Calculations on Nb3Fe8Al (R3m) with r²SCAN yield an electrons per atom (filled shells, Nb 4d) of 4.3, a band centre from the Fermi level (filled shells, Nb 4d) of -2.55 eV, an electrons per atom (filled shells, Fe 3d) of 6.8, a band centre from the Fermi level (filled shells, Fe 3d) of -2.63 eV, an electrons per atom (filled shells, Al 3p) of 2.6 and a band centre from the Fermi level (filled shells, Al 3p) of -3.60 eV.

With r²SCAN, we obtain for monoclinic Cu1 Fe1 Sb4 (P2/m, no. 10) an electrons per atom (filled shells, Fe 3d) of 6.9, a band centre from the Fermi level (filled shells, Fe 3d) of -2.36 eV, an electrons per atom (filled shells, Cu 3d) of 9.7, a band centre from the Fermi level (filled shells, Cu 3d) of -3.76 eV, an electrons per atom (filled shells, Sb 5s) of 1.8 and a band centre from the Fermi level (filled shells, Sb 5s) of -9.35 eV.

Calculations on tetragonal Ge1 In1 Rh2 Sr1 (P4/nmm, no. 129) with r²SCAN yield an electrons per atom (filled shells, Rh 4d) of 8.6, a band centre from the Fermi level (filled shells, Rh 4d) of -2.47 eV, an electrons per atom (filled shells, In 5s) of 1.2, a band centre from the Fermi level (filled shells, In 5s) of -6.03 eV, an electrons per atom (filled shells, In 5p) of 2.1 and a band centre from the Fermi level (filled shells, In 5p) of -3.21 eV.

With r²SCAN, we obtain for Sc3TiZn4 (P4/mmm) an electrons per atom (filled shells, Sc 3d) of 2.2, a band centre from the Fermi level (filled shells, Sc 3d) of -1.59 eV, an electrons per atom (filled shells, Ti 3d) of 3.2, a band centre from the Fermi level (filled shells, Ti 3d) of -1.33 eV, an electrons per atom (filled shells, Zn 3d) of 9.9 and a band centre from the Fermi level (filled shells, Zn 3d) of -7.26 eV.

Calculations on MnFeCrO4 (P4122) with r²SCAN+U yield an electrons per atom (filled shells, O 2p) of 5.2 and a band centre from the valence band top (filled shells, O 2p) of -3.89 eV.

With r²SCAN+rVV10, we obtain for rhombohedral As1 In1 Se1 Zn1 (R3m, no. 160) an electrons per atom (filled shells, Zn 3d) of 10, a band centre from the valence band top (filled shells, Zn 3d) of -7.04 eV, an electrons per atom (filled shells, In 5s) of 1.0, a band centre from the valence band top (filled shells, In 5s) of -6.11 eV, an electrons per atom (filled shells, In 5p) of 1.7 and an electrons per atom (filled shells, As 4s) of 1.5.

With r²SCAN+U, we obtain for Sr3NiIrO6 (R-3c) an electrons per atom (filled shells, Ni 3d) of 8.2, a band centre from the valence band top (filled shells, Ni 3d) of -4.34 eV, an electrons per atom (filled shells, Ir 5d) of 6.7, a band centre from the valence band top (filled shells, Ir 5d) of -3.70 eV, an electrons per atom (filled shells, O 2p) of 5.2 and a band centre from the valence band top (filled shells, O 2p) of -3.73 eV.

With r²SCAN, we obtain for SrRh2Cu (R3m) an electrons per atom (filled shells, Rh 4d) of 8.4, a band centre from the Fermi level (filled shells, Rh 4d) of -2.53 eV, an electrons per atom (filled shells, Cu 3d) of 9.8 and a band centre from the Fermi level (filled shells, Cu 3d) of -2.70 eV.

Calculations on Y3FeCo6Ni2 (R-3m) with r²SCAN yield an electrons per atom (filled shells, Y 4d) of 2.4, a band centre from the Fermi level (filled shells, Y 4d) of -2.52 eV, an electrons per atom (filled shells, Fe 3d) of 6.7, a band centre from the Fermi level (filled shells, Fe 3d) of -3.02 eV, an electrons per atom (filled shells, Co 3d) of 7.8 and a band centre from the Fermi level (filled shells, Co 3d) of -2.52 eV.

With r²SCAN, we obtain for monoclinic Ac1 Cu1 S2 (P21/c, no. 14) an electrons per atom (filled shells, Cu 3d) of 9.7, a band centre from the valence band top (filled shells, Cu 3d) of -2.03 eV, an electrons per atom (filled shells, Ac 6d) of 1.8, an electrons per atom (filled shells, Ac 5f) of 0.4, a band centre from the valence band top (filled shells, Ac 5f) of -2.57 eV and an electrons per atom (filled shells, S 3p) of 4.7.

With r²SCAN, we obtain for monoclinic Be1 O6 Pb1 Si2 (C2/c, no. 15) an electrons per atom (filled shells, O 2p) of 5.1 and a band centre from the valence band top (filled shells, O 2p) of -3.03 eV.

With r²SCAN+U, we obtain for tetragonal Cr1 F6 In3 (P4/mnc, no. 128) an electrons per atom (filled shells, F 2p) of 5.6 and a band centre from the valence band top (filled shells, F 2p) of -4.62 eV.

Calculations on monoclinic Al2 Hg1 Se3 (C2/m, no. 12) with r²SCAN+rVV10 yield an electrons per atom (filled shells, Hg 5d) of 9.9, a band centre from the valence band top (filled shells, Hg 5d) of -6.42 eV, an electrons per atom (filled shells, Al 3p) of 1.7, an electrons per atom (filled shells, Se 4p) of 4.6 and a band centre from the valence band top (filled shells, Se 4p) of -3.11 eV.

With r²SCAN, we obtain for tetragonal Cs1 F5 Tl2 Zn1 (I4/mcm, no. 140) an electrons per atom (filled shells, Cs 5p) of 5.9, a band centre from the valence band top (filled shells, Cs 5p) of -6.14 eV, an electrons per atom (filled shells, Tl 6s) of 1.8, a band centre from the valence band top (filled shells, Tl 6s) of -2.41 eV, an electrons per atom (filled shells, Tl 6p) of 0.5 and a band centre from the valence band top (filled shells, Tl 6p) of -3.28 eV.

With r²SCAN, we obtain for orthorhombic Ga1 Sn5 (Cmmm, no. 65) an electrons per atom (filled shells, Sn 5p) of 2.3 and a band centre from the Fermi level (filled shells, Sn 5p) of -3.38 eV.

Calculations on triclinic H2 O6 Se2 Sr1 (P-1, no. 2) with r²SCAN+rVV10 yield an electrons per atom (filled shells, H 1s) of 0.3, a band centre from the valence band top (filled shells, H 1s) of -6.62 eV, an electrons per atom (filled shells, Se 4p) of 2.2, a band centre from the valence band top (filled shells, Se 4p) of -4.74 eV, an electrons per atom (filled shells, O 2p) of 4.9 and a band centre from the valence band top (filled shells, O 2p) of -2.61 eV.

Calculations on Mn3Ti5O16 (Cm) with r²SCAN+U yield an electrons per atom (filled shells, Mn 3d) of 4.8, a band centre from the valence band top (filled shells, Mn 3d) of -3.71 eV, an electrons per atom (filled shells, Ti 3d) of 1.9, a band centre from the valence band top (filled shells, Ti 3d) of -3.22 eV, an electrons per atom (filled shells, O 2p) of 4.9 and a band centre from the valence band top (filled shells, O 2p) of -2.48 eV.

Calculations on hexagonal C1 Cr2 Ir1 (P63/mmc, no. 194) with r²SCAN yield an electrons per atom (filled shells, Cr 3d) of 5.0, a band centre from the Fermi level (filled shells, Cr 3d) of -2.81 eV, an electrons per atom (filled shells, Ir 5d) of 7.9, a band centre from the Fermi level (filled shells, Ir 5d) of -3.51 eV, an electrons per atom (filled shells, C 2p) of 3.3 and a band centre from the Fermi level (filled shells, C 2p) of -4.93 eV.

Calculations on tetragonal Ga11 Hf4 Zn1 (P4mm, no. 99) with r²SCAN yield an electrons per atom (filled shells, Hf 5d) of 3.4, a band centre from the Fermi level (filled shells, Hf 5d) of -2.73 eV, an electrons per atom (filled shells, Zn 3d) of 9.9, a band centre from the Fermi level (filled shells, Zn 3d) of -7.66 eV, an electrons per atom (filled shells, Ga 4s) of 1.0 and a band centre from the Fermi level (filled shells, Ga 4s) of -6.74 eV.

With r²SCAN+rVV10, we obtain for monoclinic C17H15BrF3NO3 (P21, no. 4) an electrons per atom (filled shells, C 2p) of 2.8, a band centre from the valence band top (filled shells, C 2p) of -4.62 eV, an electrons per atom (filled shells, H 1s) of 0.7, a band centre from the valence band top (filled shells, H 1s) of -5.45 eV, an electrons per atom (filled shells, O 2p) of 4.5 and a band centre from the valence band top (filled shells, O 2p) of -3.75 eV.

Calculations on Fe3S8 (R-3) with r²SCAN yield an electrons per atom (filled shells, Fe 3d) of 6.8, a band centre from the Fermi level (filled shells, Fe 3d) of -1.99 eV, an electrons per atom (filled shells, S 3p) of 4.3 and a band centre from the Fermi level (filled shells, S 3p) of -4.55 eV.

Calculations on monoclinic Cl6 Fe1 Sc1 Tl1 (C2, no. 5) with r²SCAN+U+rVV10 yield an electrons per atom (filled shells, Cl 3p) of 5.5 and a band centre from the valence band top (filled shells, Cl 3p) of -2.58 eV.

With r²SCAN, we obtain for ZrNiIrZn (I-4m2) an electrons per atom (filled shells, Zr 4d) of 3.3, a band centre from the Fermi level (filled shells, Zr 4d) of -3.02 eV, an electrons per atom (filled shells, Ni 3d) of 8.9, a band centre from the Fermi level (filled shells, Ni 3d) of -2.01 eV, an electrons per atom (filled shells, Ir 5d) of 8.2 and a band centre from the Fermi level (filled shells, Ir 5d) of -2.99 eV.

With r²SCAN+rVV10, we obtain for RbThS2F (P21/m) an electrons per atom (filled shells, S 3p) of 4.7, a band centre from the valence band top (filled shells, S 3p) of -0.85 eV, an electrons per atom (filled shells, F 2p) of 5.5 and a band centre from the valence band top (filled shells, F 2p) of -4.10 eV.